DFT results

Q: What does r²SCAN on r²SCAN+rVV10 geometries give for a surface Al atom (bonded to 3 O, and to Se of the adsorbate; 0.3 Å above the adsorbate-free surface's top heavy atom) beside intact adsorbed H2Se on clean (0001) face of Al2O3 in the alpha phase (adsorbed at a surface density of 0.73 × 10¹⁴ per cm²) (remark: at best metastable, as a reacted form is lower)?
A: The Bader charge of Al (ground state) is 2.44 e and the Bader charge of Al (with the core hole, counting its charge) is 2.76 e.

Task: estimate the B2GP-PLYP-D3(BJ)//ωB97X-D3(BJ) result for the gas-phase dissociation PH(NEt2)2 → P(NEt2)2 + H (remark: not checked against measurements).
Answer: bond dissociation energy at 0 K 3.10 eV

Task: estimate the r²SCAN+rVV10//rev-vdW-DF2 result for the ligand detachment step Ir(hfac)* → Ir* + hfac* on Ir(100), with hfac remaining adsorbed (hfac: hexafluoroacetylacetonate) (remark: the same calculation in rev-vdW-DF2 missed its lab check; an earlier saddle may be higher; no saddle was found on the path).
Answer: energy of the proposed path's top above the adsorbed reactant 0.86 eV

Task: estimate the r2SCAN meta-GGA result for an O atom (bonded to 2 In, 1 Ga and 1 Zn; 3.26 Å from the defect) at an O vacancy holding two H (charge +2; as one H on metal and a hydroxyl; the missing O was bonded to 3 In and 1 Ga; nearest metals Ga at 1.8 Å, In at 2.2 Å, In at 2.5 Å, In at 2.8 Å and In at 3.6 Å) in amorphous In-Ga-Zn oxide (In:Ga:Zn = 10:1:1) (remark: not checked against measurements; a learned potential made the glass; includes a lasting rearrangement of the glass; without the cell's charged background, about 0.2 eV higher per unit of positive charge; with the core hole its sign may differ).
Answer: initial-state O 1s binding-energy shift (relative to its element's mean in the defect-free film) 0.49 eV and initial-state O 1s binding-energy shift (relative to the same atom without the defect) -0.50 eV

Q: What does r²SCAN+rVV10 give for the Si dangling bond with one back bond each to Ge, O and Si near the SiO2/Si0.5Ge0.5(001) interface (Si0.5Ge0.5 strained to Si) (0.7 Å into the Si0.5Ge0.5 from interface 2, total charge 0, reaction: Si-H + HF → Si-F + H2) (remark: one path at one site in one model; the products have a lower arrangement; not checked against measurements)?
A: The energy of the final state relative to the neutral passivated site alone and HF in the gas is -0.62 eV.

Task: estimate the PBEsol on HSE06 geometries result for C on O's site next to Lu on Hf's site in monoclinic HfO2 [P21/c] (charge 0, spin 1/2, on the O site with 3 Hf at a mean 2.08 Å, about C1 symmetry, nucleus: O with 3 Hf at 2.04 to 2.13 Å, 2.72 Å from the atom with the most spin) (remark: the sign means little, as η is near 1).
Answer: quadrupole coupling eQVzz/h of ¹⁷O -0.56 MHz

Q: What does HSE06 on r²SCAN+rVV10 geometries give for tetragonal (P42/nmc) Hf0.5Zr0.5O2 co-doped with 6.25 at.% Sr and 12.5 at.% Nb (cation basis) (stress-free, Hf13Zr13Nb4Sr2O64 SQS supercell, one configuration) (remark: not checked against measurements; the tetragonal cell is distorted, and is tetragonal only on average)?
A: The highest filled level relative to the polar Pca21 phase's (aligned at the anions) is -0.02 eV and the lowest empty level relative to the polar Pca21 phase's (aligned at the anions) is 0.23 eV.

Q: What does DFT-LDA give for layered hexagonal phase of ZnO containing lithium at 25% and aluminum at 25% of the cation sites, constrained to stay flat (stress-free, Zn24Li12Al12O48 SQS supercell, one configuration) (remark: not checked against measurements)?
A: The energy relative to the wurtzite phase is 47.3 meV per formula unit.

Q: What does harmonic transition-state theory on optB88-vdW//rev-vdW-DF2 give for the decomposition of SiH2F* into SiH2* and F* over Ni/Si-terminated NiSi(010) (lattice constants ordered b < a < c) (remark: the same calculation in rev-vdW-DF2 missed its lab check on barriers)?
A: The log10 of the backward rate constant in s⁻¹ (300 °C, per site at unit coverages) is 4.9.

Task: estimate the rev-vdW-DF2 result for F migration toward the surface in the N-terminated ε-phase TaN(10-11) slab (1.2 × 10¹⁴ F atoms/cm², migration from the most favorable site 2.15–4.3 Å deep to the most favorable one no deeper than 2.15 Å) (remark: not checked against measurements; the saddle leads to a state with a displaced host atom).
Answer: overall barrier (without zero-point energy) 2.69 eV, zero-point correction to the barrier -0.03 eV and rate prefactor (300 °C) 1e+13 s⁻¹

Task: estimate the optB88-vdW//rev-vdW-DF2 result for ligand dissociation Zn(C2H5)(acac)* → acac* + Zn(C2H5)* on the (0001) facet of Co (acac: acetylacetonate) (remark: the same calculation in rev-vdW-DF2 missed its lab check; a bond is so stretched that an adsorbate may be little more than its pieces; the path may not begin at the reactant's pose; no saddle, as the path falls straight to the products; the top lies below the separated reactants or products).
Answer: energy of the proposed path's top above the adsorbed reactant -0.09 eV

Task: estimate the r2SCAN meta-GGA result for near-interfacial V_O in an amorphous La2O3/HfO2 bilayer, both layers amorphous (a-HfO2 side, 0.4 Å from interface 2, local coordination 3 Hf + 1 La) (remark: one site in one model; the glass itself may hold the carrier; not converged with the cell's size; a lower structure may be missing; the same calculation in HSE06 missed its lab check).
Answer: transition level above valence band of amorphous La2O3 (+2/0) 2.94 eV

Task: estimate the transition-state theory on r²SCAN+rVV10 with PBEsol's prefactor result for a Sn monomer on W(211) (remark: this method missed its lab check on barriers; the program warned about an electronic state; the slab's magnetism may be an artefact).
Answer: rate per path of hopping in the second easiest direction (25 °C) 3.5e-15 s⁻¹, rate per path of hopping in the second easiest direction (100 °C) 8.9e-10 s⁻¹, rate per path of hopping in the second easiest direction (250 °C) 0.0013 s⁻¹ and rate per path of hopping in the second easiest direction (400 °C) 3.3 s⁻¹

Task: estimate the PBEsol ΔSCF on r²SCAN geometries result for an O atom (bonded to 1 W at 1.94 Å and 2 Zr at 2.13 to 2.18 Å; 3.2 Å from the defect's centre; 2.0 Å into the orthorhombic Hf0.5Zr0.5O2 from the electrode's outer plane that the polarization points towards) at interstitial N (in the electrode's outer plane that the polarization points towards) in a stack of orthorhombic Hf0.5Zr0.5O2 between W(001) electrodes with 6.0 more O per nm² (remark: atoms' shifts narrowly missed their lab check; one small model of the interface; the stack has a lower, rebuilt form; atoms move off their sites; the shift's zero is unsure by a few tenths of an eV).
Answer: core-level O 1s binding-energy shift (relative to the mean line 3 to 5.5 Å from the metal in the orthorhombic Hf0.5Zr0.5O2 without the defect) 0.12 eV, initial-state part of the O 1s shift (relative to the mean line 3 to 5.5 Å from the metal in the orthorhombic Hf0.5Zr0.5O2 without the defect) 0.67 eV and final-state (screening) part of the O 1s shift (relative to the mean line 3 to 5.5 Å from the metal in the orthorhombic Hf0.5Zr0.5O2 without the defect) -0.55 eV

Q: What does r²SCAN+rVV10 give for the band of the torsion of OH bonded to Si (one mode per cell) at the reacting site after the step O-HfCl3* + NH3 → O-HfCl2(NH2)* + HCl (earlier: HfCl4 binds at O-H and loses Cl as HCl) on alpha-cristobalite SiO2 (101) surface carrying 4.9 × 10¹⁴ single silanols/cm² (1.6 nm² surface cell) (remark: not checked against measurements; the product may have lower forms)?
A: The infrared intensity (per cell, field normal to the surface) is 0.2 km/mol.

Q: What does r2SCAN meta-GGA give for F on O's site next to a vacancy of Zr in ZrSiO4 [I41/amd] (charge -3, atom: O with 1 Si at 1.59 Å and 1 Zr at 2.06 Å, 2.2 Å from the defect)?
A: The Bader charge of O (ground state) is -1.44 e and the change in the Bader charge of O (from the perfect crystal) is 0.04 e.